First-principles data

low-density a-InGaZnO4 (ρ = 4.75 g/cm³), Ga atom (bonded to 4 O; 3.40 Å from the defect) at interstitial H (charge -1; as H on metal; nearest metals Ga at 1.6 Å, In at 2.3 Å, Zn at 2.7 Å, Ga at 3.0 Å and Ga at 3.0 Å) by HSE06 on r2SCAN geometries (remark: such values missed their lab check; a learned potential made the glass; usually not the lowest form at this charge; includes a lasting rearrangement of the glass) → C_Q (e²qQ/h) of ⁷¹Ga 25.9 MHz